Simulation summary

## MnP-type IrSi
RPBE results
remark: has imaginary modes
change in relaxed volume from rev-vdW-DF2's: 1.7 %

## hexagonal TaSi2
optB88-vdW results
change in relaxed volume from rev-vdW-DF2's: 1.3 %

## B20 CoSi in P2_13
RPBE results
change in relaxed volume from rev-vdW-DF2's: 2.7 %

## L12 Al3Sc
r²SCAN+rVV10 results
change in relaxed volume from rev-vdW-DF2's: -1.0 %

## CaF2-type CoSi2
r²SCAN+rVV10 results
change in relaxed volume from rev-vdW-DF2's: -2.3 %

## fcc Ir in Fm-3m
optB88-vdW results
change in relaxed volume from rev-vdW-DF2's: 1.7 %

## CsCl-type RuSi in Pm-3m
r²SCAN+rVV10 results
change in relaxed volume from rev-vdW-DF2's: -2.3 %

## Al in Fm-3m
RPBE results
change in relaxed volume from rev-vdW-DF2's: 1.6 %

## CsCl-type RuAl
optB88-vdW results
change in relaxed volume from rev-vdW-DF2's: 0.9 %

## rutile-type RuO2
r²SCAN+rVV10 results
remark: open d shells are described poorly without a U
change in relaxed volume from rev-vdW-DF2's: -1.7 %

## alpha-Co in P6_3/mmc
r²SCAN+rVV10 results
change in relaxed volume from rev-vdW-DF2's: -1.2 %